Computed values

We ran optB88-vdW on cubic HfAuAl (F4̄3m) and found that its electron effective mass m* is 0.33 mₑ.